Simulation summary

compound & case & theory & remark & result \\
\hline
oxygen-vacancy–hydrogen complex near the interface of an amorphous Al$_2$O$_3$ film on amorphous InGaZnO$_4$ & distance from interface 1 into the amorphous Al$_2$O$_3$: 2.0 Å & r²SCAN & one site in one model; a lower structure may be missing; the passivant doesn't stay bonded at the defect; includes a wider rearrangement of the stack; its depth differs with its charge; not checked against measurements & detachment energy of hydrogen as a free atom when the Fermi level lies at the valence band edge of amorphous InGaZnO$_4$ 5.84 eV; binding energy E$_b$ referenced to an isolated H atom, positive for a bound state, for the Fermi level at the middle of the amorphous InGaZnO$_4$ band gap 5.09 eV; dissociation energy for release of a free H atom, E$_F$ = E$_{CBM}$ of a-InGaZnO$_4$ 4.33 eV \\
near-interface Sn_Ga plus H in an a-Al$_2$O$_3$/a-InGa$_3$Zn$_2$O$_8$ stack & distance from interface 1 into the amorphous InGa$_3$Zn$_2$O$_8$: 6.3 Å & HISS & one site in one model; includes a wider rearrangement of the stack; its depth differs with its charge; not checked against measurements & detachment energy of hydrogen as a free atom when the Fermi level lies at the valence band edge of amorphous InGa$_3$Zn$_2$O$_8$ 6.40 eV; binding energy E$_b$ referenced to an isolated H atom, positive for a bound state, for the Fermi level at the middle of the amorphous InGa$_3$Zn$_2$O$_8$ band gap 4.50 eV; dissociation energy for release of a free H atom, E$_F$ = E$_{CBM}$ of a-InGa$_3$Zn$_2$O$_8$ 2.59 eV \\
near-interface O dangling-bond defect (O bonded to two Hf) with additional H in a-HfO$_2$/monolayer WSe$_2$ & distance from interface 1 into the amorphous HfO$_2$: 1.5 Å & r²SCAN+rVV10 & one site in one model; a lower structure may be missing; not checked against measurements & binding energy (positive if bound) relative to a free H atom (Fermi level at the VBM of monolayer WSe2) 3.67 eV; binding energy (positive if bound) relative to a free H atom (Fermi level at mid-gap of monolayer WSe2) 2.96 eV; binding energy (positive if bound) relative to a free H atom (Fermi level at the CBM of monolayer WSe2) 2.26 eV \\
N_O-H complex near the amorphous Al$_2$O$_3$/bixbyite In$_2$O$_3$(001) interface & site in bixbyite In$_2$O$_3$, depth 7.2 Å, origin at interface 1 & HSE06 & one site in one model; not checked against measurements & H binding energy at fixed charge state q = 0 (free-atom reference, positive = bound) 4.30 eV; E$_{bind}$(H) (isolated-atom reference, exothermic positive, E$_F$ at midgap of bixbyite In$_2$O$_3$) 3.73 eV; energy released on binding a free H atom with the Fermi level at the bottom of the conduction band of bixbyite In$_2$O$_3$ 3.58 eV \\
oxygen-vacancy–hydrogen complex near the interface of an amorphous Al$_2$O$_3$ film on amorphous InGaZn$_4$O$_7$ & distance from interface 1 into the amorphous InGaZn$_4$O$_7$: 1.0 Å & HSE06 & one site in one model; a lower structure may be missing; the passivant doesn't stay bonded at the defect; includes a wider rearrangement of the stack; its depth differs with its charge; not checked against measurements & detachment energy of hydrogen as a free atom when the Fermi level lies at the valence band edge of amorphous InGaZn$_4$O$_7$ 4.70 eV; binding energy E$_b$ referenced to an isolated H atom, positive for a bound state, for the Fermi level at the middle of the amorphous InGaZn$_4$O$_7$ band gap 3.46 eV \\
Si vacancy with added H near the interface of SiO2 on the polar faces of 4H-SiC & interface 1 (SiO$_2$ on the silicon face, (0001), of 4H-SiC), 3.2 Å into the 4H-SiC & HISS & one site in one model; the defect moves or rebonds away from this site; the passivant doesn't stay bonded at the defect; not checked against measurements & energy gained on binding a free H atom with the Fermi level at the top of the 4H-SiC valence band 3.09 eV \\
substitutional N on the O site plus added H near the a-SiO$_2$/a-InGaZnO$_4$ heterointerface (interface model 2) & distance from interface 1 into the amorphous InGaZnO$_4$: 1.5 Å & r²SCAN & one site in one model; not checked against measurements & H binding energy at fixed charge state q = 0 (free-atom reference, positive = bound) 4.63 eV; binding energy E$_b$ referenced to an isolated H atom, positive for a bound state, for the Fermi level at the middle of the amorphous InGaZnO$_4$ band gap 4.43 eV; dissociation energy for release of a free H atom, E$_F$ = E$_{CBM}$ of a-InGaZnO$_4$ 4.63 eV \\
a Si dangling bond (backed by two Si and one O) with added H near the interface of SiO2 on Si(001) (model 3) & 0.8 Å into the Si from interface 2 & HISS & one site in one model; a lower structure may be missing; the same calculation in HSE06 missed its lab check & H binding energy at fixed charge state q = 0 (free-atom reference, positive = bound) 3.40 eV; H binding energy with respect to the isolated atom, Fermi energy at the valence-band edge of Si (positive if binding is favourable) 2.72 eV; hydrogen binding energy referenced to the free atom for a Fermi level in the middle of the silicon band gap (positive when bound) 3.40 eV; binding energy E$_b$ with respect to a free H atom (E$_F$ at the Si CBM, E$_b$ > 0 if bound) 3.40 eV \\
near-interface Sn_Ga plus H in an a-HfO$_2$/a-InGa$_3$Zn$_2$O$_8$ stack & distance from interface 1 into the amorphous InGa$_3$Zn$_2$O$_8$: 2.6 Å & HSE06 & one site in one model; includes a wider rearrangement of the stack; not checked against measurements & detachment energy of hydrogen as a free atom when the Fermi level lies at the valence band edge of amorphous InGa$_3$Zn$_2$O$_8$ 6.20 eV; binding energy E$_b$ referenced to an isolated H atom, positive for a bound state, for the Fermi level at the middle of the amorphous InGa$_3$Zn$_2$O$_8$ band gap 4.77 eV; dissociation energy for release of a free H atom, E$_F$ = E$_{CBM}$ of a-InGa$_3$Zn$_2$O$_8$ 3.34 eV \\
As DB (neighbors: 2 Ga, 1 In) with H added, close to the interface between Al$_2$O$_3$ and In$_{0.5}$Ga$_{0.5}$As(110) & distance into In$_{0.5}$Ga$_{0.5}$As from interface 1: 0.6 Å (upper (110) face of In$_{0.5}$Ga$_{0.5}$As, Al$_2$O$_3$ overlayer) & r²SCAN & one site in one model; the defect moves or rebonds away from this site; a lower structure may be missing; not checked against measurements & H binding energy at fixed charge state q = 0 (free-atom reference, positive = bound) 2.09 eV; binding energy of H in the p-type limit (E$_F$ at the In$_{0.5}$Ga$_{0.5}$As VBM, free-atom reference, positive if bound) 1.89 eV; energy released on binding a free H atom with the Fermi level in the middle of the In$_{0.5}$Ga$_{0.5}$As band gap 1.80 eV; energy released on binding a free H atom with the Fermi level at the bottom of the In$_{0.5}$Ga$_{0.5}$As conduction band 1.70 eV \\
near-interface Hf_In plus H in an a-HfO$_2$/a-In$_2$O$_3$ stack & distance from interface 1 into the amorphous In$_2$O$_3$: 3.0 Å & HISS & one site in one model; not checked against measurements & H binding energy at fixed charge state q = +2 (free-atom reference, positive = bound) 5.24 eV; dissociation energy for release of a free H atom, E$_F$ = E$_{CBM}$ of a-In$_2$O$_3$ 3.40 eV \\
complex of a Zn vacancy and added H near the a-HfO$_2$/a-InGaZn$_4$O$_7$ heterointerface & distance from interface 1 into the amorphous InGaZn$_4$O$_7$: 2.2 Å & r²SCAN & one site in one model; includes a wider rearrangement of the stack; the passivant doesn't stay bonded at the defect; its depth differs with its charge; not checked against measurements & binding energy E$_b$ referenced to an isolated H atom, positive for a bound state, for the Fermi level at the middle of the amorphous InGaZn$_4$O$_7$ band gap 4.14 eV; dissociation energy for release of a free H atom, E$_F$ = E$_{CBM}$ of a-InGaZn$_4$O$_7$ 3.48 eV \\